Relaxed structures from a DFT study of an O vacancy near the interface of amorphous SiO2 on β-Ga2O3(-201)

They can include metastable forms and reference structures, such as a clean host or a free molecule. Learned potentials proposed many of the starting structures, and made any amorphous part.

A reaction's end (Ga60H2O155Si33), relaxed in r2SCAN:
250
Lattice="10.5862 0 0 0.3246 10.5813 0 0 0 27.0751" pbc="T T T"
Ga 4.099 6.843 0.305
Ga 7.997 0.595 0.383
Ga 10.264 2.891 0.649
Ga 1.762 4.764 0.692
O 9.787 1.106 0.844
O 3.517 5.166 0.835
O 5.825 7.173 0.904
O 8.05 9.394 0.897
O 1.43 3.027 1.117
O 8.97 6.54 1.057
O 2.073 0.333 1.223
Ga 6.377 8.838 1.332
O 10.766 8.886 1.269
O 6.943 1.638 1.422
O 3.033 8.001 1.386
O 4.12 2.376 1.482
O 6.297 4.471 1.464
O 5.136 10.11 1.529
O 9.07 3.859 1.581
O 0.834 5.977 1.689
Ga 4.559 4.086 2.22
Ga 0.154 0.075 2.286
Ga 7.444 3.235 2.32
Ga 6.586 6.101 2.332
Ga 9.038 8.452 2.272
Ga 5.318 1.209 2.352
Ga 2.477 2.091 2.409
Ga 1.48 7.542 2.437
Ga 3.527 9.605 2.426
Ga 9.695 5.457 2.544
O 7.205 7.989 2.978
O 0.793 1.52 3.319
O 1.709 9.309 3.334
O 9.527 10.046 3.266
O 2.981 3.675 3.401
O 5.079 5.672 3.388
O 10.044 7.278 3.419
O 3.49 0.739 3.466
O 5.784 2.866 3.468
O 7.954 5.302 3.455
O 6.369 0.087 3.643
O 8.535 2.268 3.663
O 0.136 4.372 3.738
O 4.543 8.528 3.678
O 2.321 6.526 3.792
Ga 8.036 0.594 4.179
Ga 10.232 2.675 4.21
Ga 1.849 4.809 4.246
Ga 4.047 6.863 4.27
Ga 6.201 9.031 4.268
Ga 1.534 9.408 5.231
Ga 3.409 0.921 5.313
Ga 5.591 3.061 5.278
Ga 7.771 5.207 5.299
Ga 9.932 7.307 5.289
O 3.211 9.821 5.848
O 5.093 1.387 5.884
O 7.28 3.537 5.878
O 9.461 5.634 5.894
O 1.026 7.754 5.857
O 0.044 0.027 6.008
O 6.572 6.396 6.023
O 8.714 8.497 5.984
O 7.884 0.702 6.057
O 2.252 2.129 6.081
O 10.091 2.8 6.08
O 4.431 4.236 6.085
O 1.683 4.899 6.108
O 3.844 7.008 6.111
O 6.008 9.144 6.088
Ga 9.379 10.027 7.036
Ga 6.09 0.342 7.137
Ga 0.693 1.546 7.087
Ga 8.295 2.442 7.086
Ga 2.893 3.648 7.13
Ga 10.504 4.526 7.111
Ga 5.047 5.766 7.106
Ga 2.082 6.646 7.09
Ga 7.192 7.905 7.102
Ga 4.226 8.779 7.116
O 9.495 1.205 8.093
O 3.281 5.396 8.138
O 0.535 6.06 8.123
O 5.435 7.52 8.094
O 2.678 8.181 8.113
O 7.607 9.653 8.082
O 4.848 10.327 8.12
O 6.772 1.859 8.183
O 1.104 3.297 8.159
O 8.945 3.933 8.178
O 10.401 8.934 8.233
O 1.7 0.472 8.316
O 6.079 4.699 8.341
O 8.237 6.794 8.288
O 3.918 2.588 8.386
Ga 9.934 7.259 8.808
Ga 1.5 9.377 8.842
Ga 7.762 5.128 8.912
Ga 3.375 0.919 8.977
Ga 5.592 3.037 8.996
Ga 9.336 1.33 9.942
Ga 5.246 7.646 9.946
Ga 0.955 3.402 10.036
Ga 3.137 5.502 9.996
Ga 7.412 9.793 9.956
O 6.968 8.062 10.394
O 9.135 10.232 10.393
O 4.823 5.958 10.542
O 0.412 1.749 10.579
O 2.634 3.854 10.624
O 1.998 6.735 10.75
O 9.809 7.287 10.657
O 4.16 8.88 10.691
O 1.293 9.409 10.674
O 5.934 0.344 10.776
O 3.142 1.117 10.791
O 7.624 5.183 10.793
O 5.594 3.2 10.855
O 10.337 4.542 10.907
O 8.295 2.261 11.278
Ga 7.994 7.028 11.562
Ga 10.197 9.168 11.596
Ga 0.455 6.151 11.684
Ga 2.63 8.353 11.711
Ga 5.779 4.892 11.849
Ga 1.482 0.689 11.908
Ga 4.657 10.416 11.949
Ga 6.424 1.751 11.982
Ga 3.568 2.767 11.998
Ga 8.768 4.094 11.983
O 8.626 8.62 12.441
O 10.376 0.148 12.638
O 6.419 6.484 12.746
O 2.926 9.969 12.685
O 4.758 1.542 12.798
O 0.697 7.862 12.8
O 1.94 2.286 12.929
O 4.209 4.388 12.854
O 9.005 5.919 12.883
Ga 9.092 1.351 12.986
O 1.385 5.123 13.006
O 3.561 7.243 12.989
O 6.976 3.724 13.166
O 5.732 9.331 13.156
O 7.458 0.654 13.334
O 9.678 3.058 13.357
Ga 3.062 5.618 13.566
Ga 5.239 7.651 13.614
Ga 0.834 3.496 13.743
Ga 7.512 9.343 13.727
Si 8.351 6.636 14.303
Si 0.535 7.896 14.431
Si 6.985 3.924 14.819
O 0.835 9.39 14.936
O 1.63 6.875 15.047
O 9.74 7.227 14.962
O 7.782 5.325 15.133
O 0.768 4.178 15.448
O 4.956 7.294 15.366
O 7.656 2.603 15.502
O 5.5 4.026 15.495
O 9.266 0.462 15.578
O 3.148 5.204 15.642
Si 1.494 5.511 15.936
Si 0.502 10.51 16.046
O 1.143 1.239 16.17
Si 8.105 1.319 16.367
O 3.249 2.826 16.41
Si 4.182 4.136 16.399
H 8.759 8.498 16.581
Si 4.875 8.081 16.734
O 3.896 9.399 16.809
O 6.858 0.418 16.891
Si 2.086 2.059 17.234
O 6.381 8.552 17.156
H 9.085 8.669 17.219
O 0.929 5.95 17.356
O 0.616 9.71 17.432
O 8.914 1.764 17.687
O 4.479 4.605 17.928
O 4.251 7.167 17.94
Si 6.739 9.876 18.009
O 2.923 1.063 18.163
O 8.045 4.162 18.168
O 1.268 3.004 18.279
Si 3.784 10.145 18.261
Si 10.754 6.302 18.741
O 9.133 6.433 18.702
Si 4.86 5.948 18.792
O 6.462 6.172 18.803
O 5.333 10.222 18.797
Si 8.434 2.753 18.851
Si 1.018 9.267 18.93
Si 7.879 5.486 19.09
O 7.947 9.621 19.07
O 0.724 7.715 19.233
O 2.613 9.443 19.163
O 7.079 2.195 19.559
Si 0.618 3.488 19.698
O 0.559 5.105 19.739
O 9.704 2.888 19.836
O 10.553 10.135 19.827
O 4.285 5.947 20.306
Si 9.01 9.848 20.284
O 7.884 4.996 20.63
O 1.41 3.068 21.02
O 8.153 0.509 21.15
Si 6.957 1.574 21.064
O 5.518 0.873 21.298
O 9.103 8.589 21.302
O 3.328 10.295 21.723
Si 4.375 5.625 21.914
Si 7.285 4.384 22.01
O 3.557 2.318 22.131
O 7.308 2.768 22.086
O 5.721 4.76 22.139
Si 4.147 0.833 22.16
Si 2.341 3.349 22.308
O 3.021 4.816 22.31
O 0.89 8.802 22.526
Si 9.828 8.678 22.76
Si 2.168 9.794 22.81
O 4.498 6.903 22.907
O 8.259 4.948 23.159
O 1.183 0.602 23.274
O 9.292 10.027 23.5
O 9.314 7.369 23.566
O 4.532 0.553 23.706
O 1.483 3.102 23.69
O 3.059 9.212 24.022
Si 8.262 6.245 24.125
O 6.722 6.658 24.243
Si 0.938 1.732 24.38
Si 5.212 7.204 24.369
O 5.53 8.787 24.621
Si 4.401 9.913 24.644
O 9.948 1.615 24.751
Si 9.011 0.259 24.896
O 8.713 5.817 25.6
O 4.275 6.706 25.573
O 7.691 0.742 25.662
O 1.699 1.427 25.794
O 9.926 9.7 25.91
O 4.09 10.462 26.136
O 0.236 7.229 26.307
O 1.803 9.379 26.329
Si 2.265 0.169 26.668
O 10.705 4.631 26.708
Si 0.373 8.78 26.693
Si 9.786 6.041 26.765

A reaction's end (Ga60H2O155Si33), relaxed in r2SCAN:
250
Lattice="10.5862 0 0 0.3246 10.5813 0 0 0 27.0751" pbc="T T T"
Ga 4.091 6.855 0.296
Ga 7.99 0.613 0.375
Ga 10.254 2.909 0.65
Ga 1.753 4.777 0.695
O 9.778 1.125 0.843
O 3.506 5.182 0.836
O 5.815 7.194 0.896
O 8.04 9.412 0.889
O 1.42 3.04 1.118
O 8.962 6.563 1.06
O 2.068 0.338 1.22
Ga 6.368 8.858 1.325
O 10.762 8.898 1.268
O 6.931 1.659 1.408
O 3.026 8.013 1.382
O 4.105 2.396 1.476
O 6.283 4.494 1.456
O 5.125 10.128 1.527
O 9.058 3.883 1.574
O 0.822 5.994 1.688
Ga 4.547 4.106 2.216
Ga 0.144 0.091 2.282
Ga 5.307 1.229 2.342
Ga 7.43 3.256 2.307
Ga 6.571 6.123 2.326
Ga 9.027 8.466 2.264
Ga 2.466 2.108 2.409
Ga 1.472 7.559 2.433
Ga 3.517 9.621 2.422
Ga 9.682 5.478 2.547
O 7.192 8.011 2.972
O 0.78 1.537 3.316
O 1.698 9.326 3.329
O 9.514 10.063 3.257
O 2.968 3.695 3.402
O 7.939 5.326 3.448
O 5.067 5.693 3.387
O 10.031 7.297 3.419
O 3.476 0.758 3.46
O 5.769 2.889 3.455
O 6.355 0.109 3.633
O 8.521 2.289 3.65
O 10.709 4.391 3.735
O 4.529 8.548 3.676
O 2.308 6.546 3.793
Ga 8.023 0.615 4.165
Ga 10.215 2.694 4.203
Ga 1.833 4.83 4.247
Ga 4.034 6.884 4.271
Ga 6.189 9.053 4.261
Ga 1.519 9.43 5.223
Ga 3.39 0.948 5.304
Ga 5.565 3.096 5.262
Ga 7.747 5.24 5.292
Ga 9.913 7.331 5.288
O 3.192 9.85 5.841
O 5.072 1.421 5.869
O 7.255 3.568 5.858
O 9.437 5.661 5.89
O 1.004 7.783 5.858
O 0.025 0.048 5.995
O 7.866 0.727 6.04
O 6.552 6.434 6.013
O 8.696 8.523 5.979
O 2.23 2.158 6.067
O 10.065 2.825 6.073
O 4.407 4.272 6.074
O 1.65 4.933 6.109
O 3.822 7.044 6.111
O 5.995 9.177 6.08
Ga 9.361 10.048 7.021
Ga 6.072 0.371 7.114
Ga 0.673 1.569 7.067
Ga 8.273 2.477 7.062
Ga 2.864 3.683 7.115
Ga 10.472 4.565 7.118
Ga 5.025 5.805 7.097
Ga 2.047 6.683 7.098
Ga 7.174 7.938 7.099
Ga 4.202 8.811 7.114
O 9.474 1.218 8.065
O 1.075 3.322 8.148
O 3.248 5.428 8.126
O 0.493 6.108 8.135
O 5.423 7.56 8.09
O 2.647 8.22 8.111
O 7.592 9.692 8.077
O 4.825 10.365 8.095
O 6.751 1.894 8.15
O 8.912 3.967 8.165
O 1.667 0.5 8.314
O 6.064 4.743 8.319
O 8.215 6.836 8.297
O 10.365 8.973 8.258
O 3.889 2.623 8.365
Ga 5.57 3.076 8.947
Ga 7.74 5.171 8.918
Ga 9.897 7.304 8.858
Ga 1.47 9.409 8.86
Ga 3.353 0.95 8.955
Ga 9.324 1.336 9.89
Ga 5.245 7.685 9.945
Ga 7.373 9.85 9.943
Ga 0.934 3.422 10.019
Ga 3.102 5.54 9.979
O 6.956 8.125 10.428
O 4.787 5.998 10.507
O 9.085 10.271 10.465
O 0.378 1.774 10.587
O 2.608 3.887 10.611
O 4.127 8.925 10.639
O 5.88 0.436 10.693
O 1.962 6.783 10.72
O 9.748 7.359 10.722
O 1.235 9.44 10.697
O 3.094 1.148 10.764
O 5.574 3.279 10.801
O 10.332 4.61 10.839
O 7.605 5.251 10.796
O 8.311 2.37 11.136
Ga 0.442 6.188 11.669
Ga 7.917 7.104 11.69
Ga 2.612 8.395 11.675
Ga 10.119 9.171 11.683
Ga 5.735 4.942 11.826
Ga 1.451 0.689 11.892
Ga 6.37 1.876 11.89
Ga 8.77 4.147 11.891
Ga 4.627 10.474 11.885
Ga 3.508 2.81 11.999
O 8.557 8.638 12.643
O 10.352 0.166 12.675
O 4.723 1.594 12.746
O 6.342 6.52 12.684
O 2.918 9.996 12.664
Ga 9.115 1.456 12.791
O 4.175 4.429 12.844
O 0.657 7.849 12.83
O 1.904 2.296 12.919
O 9.011 5.873 12.909
O 3.534 7.288 12.949
O 1.375 5.141 12.97
O 5.727 9.377 13.039
O 7.448 0.863 13.106
O 6.936 3.686 13.133
O 9.671 3.123 13.285
Ga 5.213 7.721 13.544
Ga 3.038 5.672 13.565
Ga 0.821 3.528 13.722
Ga 7.439 9.722 13.687
Si 8.549 6.294 14.46
Si 0.578 7.833 14.464
H 7.482 7.255 14.633
Si 7.013 3.721 14.795
O 1.724 6.81 15.014
O 0.893 9.318 14.968
O 9.836 7.102 15.065
O 8.037 4.933 15.189
H 7.537 9.454 15.17
O 4.995 7.342 15.299
O 7.587 2.344 15.436
O 0.799 4.171 15.44
O 5.554 3.95 15.505
O 9.297 0.336 15.67
O 3.21 5.149 15.679
Si 1.569 5.469 15.958
Si 0.521 10.39 16.116
O 1.206 1.077 16.31
Si 8.119 1.185 16.417
O 3.274 2.758 16.422
Si 4.231 4.056 16.41
Si 4.942 8.042 16.715
O 3.985 9.373 16.835
O 6.873 0.364 17.052
O 6.458 8.452 17.174
Si 2.169 1.958 17.3
O 1.004 5.946 17.367
O 0.546 9.499 17.457
O 8.945 1.754 17.676
O 4.542 4.525 17.94
O 4.3 7.082 17.875
Si 6.79 9.747 18.08
O 3.086 1.026 18.23
O 8.092 4.136 18.18
O 1.331 2.907 18.322
Si 3.858 10.073 18.308
O 9.18 6.409 18.678
Si 4.904 5.893 18.776
O 6.503 6.132 18.818
Si 0.214 6.252 18.753
Si 8.461 2.719 18.853
O 5.388 10.04 18.898
Si 1.036 9.171 18.96
Si 7.93 5.462 19.095
O 2.629 9.396 19.142
O 8.038 9.466 19.078
O 0.786 7.626 19.332
O 7.102 2.173 19.559
Si 0.645 3.412 19.713
O 0.575 5.025 19.72
O 9.73 2.818 19.846
O 10.606 10.075 19.86
O 4.309 5.927 20.285
Si 9.057 9.782 20.303
O 7.953 4.979 20.638
O 8.164 0.458 21.123
Si 6.986 1.547 21.06
O 1.425 3.023 21.05
O 5.543 0.858 21.304
O 9.139 8.543 21.341
O 3.348 10.28 21.73
Si 4.408 5.605 21.893
Si 7.326 4.362 22.006
O 3.589 2.3 22.148
O 7.351 2.743 22.079
O 5.76 4.743 22.108
Si 4.173 0.813 22.168
Si 2.372 3.33 22.318
O 3.053 4.795 22.293
O 0.912 8.784 22.564
Si 9.852 8.656 22.797
Si 2.189 9.782 22.823
O 4.52 6.88 22.894
O 8.279 4.929 23.171
O 1.21 0.594 23.283
O 9.309 10.02 23.507
O 9.329 7.355 23.611
O 4.561 0.53 23.712
O 1.517 3.099 23.704
O 3.082 9.196 24.03
Si 8.268 6.225 24.14
O 6.725 6.63 24.24
Si 0.958 1.729 24.383
Si 5.218 7.185 24.364
O 5.547 8.765 24.631
O 9.965 1.619 24.742
Si 4.423 9.896 24.653
Si 9.021 0.269 24.894
O 8.698 5.802 25.621
O 4.272 6.693 25.565
O 7.699 0.761 25.65
O 1.712 1.424 25.8
O 9.928 9.719 25.92
O 4.099 10.449 26.141
O 0.222 7.239 26.304
O 1.805 9.376 26.325
Si 2.272 0.164 26.668
O 10.703 4.644 26.711
Si 0.372 8.788 26.694
Si 9.779 6.051 26.773

A reaction's end (Ga60O155Si33), relaxed in r2SCAN:
248
Lattice="10.5862 0 0 0.3246 10.5813 0 0 0 27.0751" pbc="T T T"
Ga 4.099 6.842 0.311
Ga 7.997 0.597 0.387
Ga 10.264 2.892 0.656
Ga 1.762 4.764 0.701
O 9.787 1.107 0.848
O 3.516 5.167 0.844
O 5.825 7.175 0.909
O 8.05 9.395 0.898
O 1.43 3.028 1.126
O 8.972 6.541 1.058
O 2.078 0.332 1.228
Ga 6.378 8.84 1.336
O 10.765 8.891 1.269
O 6.943 1.64 1.427
O 3.034 8.001 1.394
O 4.119 2.378 1.49
O 6.296 4.473 1.472
O 5.135 10.112 1.533
O 9.07 3.861 1.588
O 0.834 5.979 1.696
Ga 4.559 4.088 2.229
Ga 0.153 0.076 2.291
Ga 7.443 3.236 2.326
Ga 6.584 6.104 2.339
Ga 9.038 8.454 2.275
Ga 5.318 1.211 2.358
Ga 2.477 2.092 2.418
Ga 1.481 7.543 2.445
Ga 3.527 9.606 2.432
Ga 9.694 5.459 2.55
O 7.205 7.993 2.982
O 0.791 1.521 3.325
O 1.707 9.311 3.339
O 9.525 10.048 3.27
O 2.981 3.676 3.411
O 5.078 5.674 3.396
O 10.043 7.281 3.424
O 3.489 0.74 3.474
O 5.784 2.868 3.475
O 7.954 5.306 3.461
O 6.368 0.089 3.649
O 8.535 2.27 3.67
O 0.135 4.374 3.744
O 4.542 8.53 3.685
O 2.321 6.527 3.8
Ga 8.036 0.596 4.186
Ga 10.23 2.677 4.218
Ga 1.847 4.81 4.255
Ga 4.046 6.865 4.278
Ga 6.2 9.033 4.274
Ga 1.53 9.413 5.237
Ga 3.405 0.925 5.321
Ga 5.589 3.066 5.285
Ga 7.768 5.212 5.306
Ga 9.929 7.311 5.294
O 5.089 1.391 5.891
O 7.277 3.542 5.885
O 9.458 5.638 5.901
O 1.023 7.758 5.863
O 3.207 9.825 5.855
O 0.04 0.032 6.016
O 6.569 6.401 6.029
O 8.71 8.501 5.989
O 7.881 0.707 6.063
O 2.249 2.134 6.091
O 10.087 2.805 6.088
O 4.429 4.24 6.095
O 1.679 4.903 6.116
O 3.84 7.013 6.119
O 6.005 9.148 6.095
Ga 9.375 10.031 7.044
Ga 6.086 0.346 7.144
Ga 0.688 1.551 7.097
Ga 8.292 2.448 7.094
Ga 2.889 3.654 7.14
Ga 10.5 4.532 7.12
Ga 5.045 5.771 7.116
Ga 2.078 6.651 7.097
Ga 7.19 7.909 7.109
Ga 4.222 8.784 7.123
O 9.491 1.211 8.101
O 3.275 5.401 8.146
O 0.531 6.066 8.133
O 5.432 7.525 8.099
O 2.674 8.186 8.121
O 7.604 9.657 8.087
O 4.843 10.332 8.127
O 6.769 1.863 8.189
O 1.098 3.304 8.171
O 8.942 3.938 8.19
O 10.397 8.937 8.24
O 1.695 0.477 8.326
O 8.236 6.797 8.294
O 3.914 2.595 8.395
O 6.08 4.707 8.352
Ga 9.93 7.264 8.822
Ga 1.495 9.382 8.85
Ga 7.762 5.135 8.928
Ga 3.371 0.926 8.984
Ga 5.59 3.044 9.002
Ga 9.328 1.339 9.951
Ga 0.941 3.414 10.048
Ga 3.123 5.509 10.004
Ga 5.242 7.648 9.953
Ga 7.41 9.793 9.963
O 6.965 8.061 10.395
O 9.132 10.238 10.393
O 4.811 5.961 10.543
O 0.404 1.759 10.588
O 2.623 3.861 10.633
O 9.8 7.295 10.671
O 4.157 8.881 10.701
O 1.286 9.412 10.683
O 5.93 0.343 10.784
O 3.136 1.124 10.798
O 7.626 5.192 10.81
O 1.986 6.741 10.766
O 5.596 3.205 10.862
O 10.326 4.552 10.933
O 8.287 2.265 11.294
Ga 7.983 7.038 11.585
Ga 10.187 9.174 11.604
Ga 0.443 6.163 11.708
Ga 2.623 8.36 11.718
Ga 1.473 0.695 11.916
Ga 5.772 4.899 11.85
Ga 6.42 1.75 11.984
Ga 3.561 2.772 12.004
Ga 8.756 4.108 12.013
Ga 4.649 10.422 11.956
O 8.605 8.645 12.437
O 10.367 0.154 12.643
O 6.398 6.496 12.729
O 2.919 9.977 12.689
O 4.755 1.55 12.802
O 0.67 7.868 12.822
O 1.935 2.29 12.94
O 4.205 4.392 12.858
O 9.002 5.956 12.927
Ga 9.085 1.356 12.997
O 1.381 5.128 13.019
O 3.541 7.254 13.007
O 6.985 3.753 13.18
O 5.717 9.342 13.172
O 7.449 0.662 13.354
O 9.673 3.063 13.371
Ga 3.059 5.62 13.572
Ga 5.23 7.655 13.607
Ga 0.828 3.502 13.75
Ga 7.498 9.349 13.736
Si 8.342 6.686 14.345
Si 0.519 7.921 14.455
Si 6.99 3.952 14.833
O 0.877 9.413 14.932
O 9.701 7.329 15.029
O 1.59 6.873 15.063
O 7.774 5.36 15.16
O 4.977 7.266 15.357
O 7.665 2.626 15.511
O 5.499 4.034 15.5
O 0.755 4.174 15.46
O 9.284 0.474 15.573
O 3.14 5.215 15.633
Si 1.485 5.506 15.944
Si 0.497 10.484 16.072
O 1.172 1.173 16.281
Si 8.119 1.331 16.358
O 3.23 2.85 16.412
Si 4.176 4.152 16.397
Si 4.934 8.076 16.713
O 3.977 9.413 16.771
O 6.88 0.41 16.868
O 6.463 8.524 17.099
Si 2.134 2.041 17.285
O 0.951 5.931 17.381
O 0.49 9.599 17.417
O 8.922 1.767 17.684
O 4.474 4.63 17.923
O 4.301 7.199 17.941
Si 6.799 9.841 17.973
O 3.069 1.088 18.172
O 8.085 4.176 18.168
Si 3.85 10.14 18.232
O 1.306 2.962 18.338
O 9.153 6.456 18.706
Si 8.443 2.757 18.847
Si 4.878 5.963 18.794
O 6.482 6.167 18.812
Si 10.773 6.295 18.761
O 5.398 10.147 18.79
Si 1.017 9.24 18.906
O 8.041 9.582 18.99
Si 7.906 5.496 19.094
O 2.614 9.467 19.067
O 0.774 7.692 19.271
O 7.073 2.212 19.537
Si 0.618 3.469 19.729
O 9.705 2.865 19.846
O 0.549 5.085 19.753
O 10.597 10.129 19.833
O 4.292 5.961 20.305
Si 9.041 9.837 20.251
O 7.913 4.999 20.632
Si 6.952 1.573 21.035
O 8.138 0.493 21.094
O 1.39 3.065 21.066
O 5.51 0.88 21.274
O 9.115 8.591 21.287
O 3.32 10.296 21.71
Si 4.387 5.625 21.91
Si 7.298 4.377 22.003
Si 4.146 0.829 22.15
O 3.559 2.316 22.142
O 7.318 2.759 22.065
O 5.734 4.758 22.121
Si 2.348 3.35 22.33
O 3.033 4.814 22.309
O 0.886 8.81 22.533
Si 9.823 8.683 22.753
Si 2.167 9.799 22.809
O 4.508 6.897 22.911
O 8.26 4.939 23.163
O 1.195 0.61 23.282
O 9.281 10.034 23.489
O 9.305 7.372 23.556
O 4.546 0.536 23.689
O 1.501 3.109 23.72
O 3.062 9.211 24.015
Si 8.264 6.241 24.124
O 6.723 6.649 24.25
Si 0.941 1.735 24.391
Si 5.214 7.197 24.376
O 5.529 8.779 24.632
Si 4.405 9.909 24.64
O 9.947 1.617 24.746
Si 9.012 0.26 24.891
O 8.723 5.819 25.597
O 4.276 6.695 25.578
O 7.695 0.739 25.664
O 1.69 1.425 25.81
O 9.939 9.7 25.897
O 4.092 10.471 26.127
O 0.24 7.229 26.311
O 1.813 9.374 26.335
Si 2.269 0.168 26.673
O 10.707 4.632 26.715
Si 0.378 8.781 26.694
Si 9.789 6.043 26.768
